Simulation summary

At the GGA-PBEsol level, TaSi2C3 (Cmc21) (remark: without LO-TO splitting) shows a highest Γ-point phonon frequency of 831 cm⁻¹. At the GGA-PBEsol level, Bi$_{2}$O$_{7}$Ti$_{2}$ (C2/m, #12) (remark: without LO-TO splitting) shows a highest Γ-point phonon frequency of 827 cm⁻¹. According to SevenNet-l3i5 (machine-learned potential), CaLaS2 (P4/mmm) (remark: without LO-TO splitting) has a highest Γ-point phonon frequency of 253 cm⁻¹. According to MACE-MPA-0 (machine-learned potential), MgSnZr$_{2}$ (I4/mmm, #139) (remark: without LO-TO splitting) has a highest Γ-point phonon frequency of 263 cm⁻¹.